{"formula": "tetragonal AlTa2", "sg": "I4/mmm", "xc": "DFT-HSE06", "theoretical band gap [eV]": 0.0, "lab value": "AlTa2 (P42/mnm): band gap 0 eV (metallic, no gap)"}
{"formula": "trigonal WNb5C3", "sg": "P3m1", "xc": "DFT-r2SCAN", "unit cell dimension a [Å]": 3.121, "c [Å]": 14.74, "calculated density [g/cm^3]": 9.139, "average nearest-neighbor distance [Å]": 2.178}
{"formula": "ZrVMo", "sg": "P3m1", "case": "on the lattice of ZrNbMo", "xc": "DFT-r2SCAN", "D(E) averaged from about 0.2 eV below to about 0.2 eV above EF [states/eV per atom]": 1.186, "mean Fermi velocity ⟨vF⟩ [10⁵ m/s]": 2.915, "direction-averaged ωp [eV]": 4.305, "intraband plasma energy for polarisation parallel to the basal plane [eV]": 3.605, "intraband plasma frequency ωp (E ∥ c) [eV]": 5.441, "ρ0λ averaged over transport directions [10⁻¹⁶ Ω m²]": 9.540}
{"formula": "orthorhombic MgBaTe2", "sg": "Cmcm", "xc": "DFT-HSE06", "calculated density [g/cm^3]": 4.702, "average nearest-neighbor distance [Å]": 2.952, "unit cell dimension a [Å]": 4.620, "lattice constant b [Å]": 15.69, "c [Å]": 8.125, "mean Te-site bond distance (CN = 2) [Å]": 2.770}
{"formula": "orthorhombic Ru4Sr2Si2AsP", "sg": "Amm2", "xc": "DFT-r2SCAN", "calculated density [g/cm^3]": 6.697, "average nearest-neighbor distance [Å]": 2.523, "unit cell dimension a [Å]": 5.913, "lattice constant b [Å]": 5.911, "c [Å]": 10.52, "average nearest-neighbor distance around P (CN = 4) [Å]": 2.308}
{"formula": "triclinic GaAlIn2Se4", "sg": "P1", "xc": "DFT-HSE06", "theoretical lowest direct band-gap energy E_dir [eV]": 1.889}
{"formula": "tetragonal Ga2ZrLuLa", "sg": "I-4m2", "case": "at 2 GPa", "xc": "DFT-r2SCAN", "D(E) averaged from about 0.2 eV below to about 0.2 eV above EF [states/eV per atom]": 0.963}
{"formula": "tetragonal Sn2AlMgBa", "sg": "I-4m2", "case": "+1.5% shear strain between [001] and [100]", "xc": "DFT-r2SCAN", "theoretical band gap [eV]": 0.0}
{"formula": "orthorhombic AgYCaTe3", "sg": "Cmcm", "xc": "PET-OMAD-S+D3(BJ) (machine-learned potential)", "G_VRH [GPa]": 19.77, "VRH-averaged elastic modulus E [GPa]": 52.00, "Poisson's ratio from the Hill-averaged bulk and shear moduli": 0.315, "polycrystalline longitudinal elastic wave velocity vl [km/s]": 3.370, "transverse acoustic velocity vT in polycrystalline form [km/s]": 1.751, "Debye characteristic temperature from elastic data [K]": 195.4}
{"formula": "Zr4SeS", "sg": "P-6m2", "xc": "HSE03", "theoretical band gap [eV]": 0.0}
{"formula": "ThSeF2", "sg": "Pmmn", "case": "on the lattice of ThSF2", "xc": "DFT-HSE06", "theoretical band gap [eV]": 3.4}
{"formula": "orthorhombic Al3As2Bi", "sg": "Imm2", "xc": "MACE-MPA-0+D3(BJ) (machine-learned potential)", "lowest Γ-point phonon frequency excluding acoustic modes (imaginary reported as negative) [1/cm]": 67.66}
{"formula": "Mo3Ag", "sg": "Pm-3n", "xc": "DFT-PBEsol", "remark": "without LO-TO splitting", "ω_max(Γ) [1/cm]": 232}
{"formula": "cubic SnAgLi2", "sg": "F-43m", "xc": "optB88-vdW", "D(E) averaged from about 0.2 eV below to about 0.2 eV above EF [states/eV per atom]": 0.274, "mean Fermi velocity ⟨vF⟩ [10⁵ m/s]": 9.937, "direction-averaged ωp [eV]": 6.348, "ρ0λ averaged over transport directions [10⁻¹⁶ Ω m²]": 12.45}
{"formula": "orthorhombic Ga2BP3", "sg": "Cmc21", "case": "-1.5% uniaxial strain along [010]", "xc": "rev-vdW-DF2", "theoretical lowest direct band-gap energy E_dir [eV]": 1.479}
{"formula": "TiVRhGa", "sg": "F-43m", "xc": "DFT-HSE06", "magnetic moment per atom [μB per atom]": 0.8}
{"formula": "CaAgZnSi2", "sg": "I-4m2", "case": "+1.5% biaxial strain in the (001) plane", "xc": "DFT-r2SCAN", "D(E) averaged from about 0.2 eV below to about 0.2 eV above EF [states/eV per atom]": 0.198, "strain energy [meV per atom]": 3.757, "mean biaxial stress (tension positive) [GPa]": 2.176}
{"formula": "tetragonal MoNbN", "sg": "P4/nmm", "xc": "DFT-HSE06", "bulk modulus B [GPa]": 322}
{"formula": "hexagonal SrHSCl", "sg": "P63mc", "xc": "DFT-r2SCAN", "volume [Å³/atom]": 27}
{"formula": "tetragonal Pt5Mn", "sg": "P4/mmm", "xc": "DFT-PBEsol", "remark": "not the ground state", "enthalpy of formation [eV/atom]": -0.1}
{"formula": "tetragonal CoRuHf4", "sg": "I422", "xc": "DFT-r2SCAN", "remark": "doubtful", "volume [Å³/atom]": 19}
{"formula": "orthorhombic V4N", "sg": "Cmmm", "xc": "r2SCAN+rVV10", "D(E) averaged from about 0.2 eV below to about 0.2 eV above EF [states/eV per atom]": 0.497}
{"formula": "TaNbMoRh", "sg": "F-43m", "xc": "DFT-r2SCAN", "D(E) averaged from about 0.2 eV below to about 0.2 eV above EF [states/eV per atom]": 0.938, "mean Fermi velocity ⟨vF⟩ [10⁵ m/s]": 3.677, "direction-averaged ωp [eV]": 5.284, "ρ0λ averaged over transport directions [10⁻¹⁶ Ω m²]": 8.152}
{"formula": "ζ′-SnAu5", "case": "+1.5% uniaxial strain along [0001]", "xc": "DFT-r2SCAN", "mean transverse normal strain [%]": -0.534}